## ZrCuSiP (P4/nmm), compare: mixture
LDA results
volume in LDA: 14.50 Å³ per atom
formation energy in LDA: -0.826 eV per atom

## Na4B2O5 (#63)
r2SCAN results
density: 2.42 g/cm³
cohesive energy: 5.03 eV/atom

## Co3Ni (Fm-3m), double counting: fixed, kelvin: 600
PBEsol+DMFT at 600 K with a fixed double counting, paramagnetic results
paramagnet's gap by DMFT: 0.0 eV
mass enhancement by DMFT: 3.7
electronic heat capacity coefficient γ by DMFT, per formula unit: 184.0 mJ/(mol K²)
paramagnet's largest lasting local moment along one axis by DMFT: 1.2 μB
largest instantaneous local moment along one axis by DMFT: 1.74 μB

## NaAuO2 (#47)
r2SCAN results
density: 7.86 g/cm³
energy above competing phases: 62 meV/atom
cohesive energy: 3.38 eV/atom

## LaIBr (#186)
r2SCAN+rVV10 results
volume: 37.0 Å³ per atom

## Rb2MnV2O7 (P42/mnm)
r2SCAN+U results
theoretical band gap: 2.74 eV

## Cs3ScO3 (#12)
r2SCAN results
energy of formation: -2.18 eV per atom

## Li9MoTc7O32 (Amm2)
HSE06 results
theoretical band gap: 3.85 eV

## trigonal GeSb4Te7
rev-vdW-DF2 results
theoretical band gap: 0.13 eV
lab value: GeSb4Te7 (amorphous): optical gap 0.5 eV (film, optical transmission)

## Sr2CuOsO6 (I4/m)
r2SCAN results
density: 7.10 g/cm³
energy above competing phases: 7 meV/atom
cohesive energy: 5.23 eV/atom
states at Fermi level: 0.46 per eV per atom

## ScIrAs (#189)
r2SCAN results
volume: 16.4 Å³ per atom

## Li3Co2(PO4)(P2O7) (#1)
r2SCAN+U results
volume: 11.2 Å³ per atom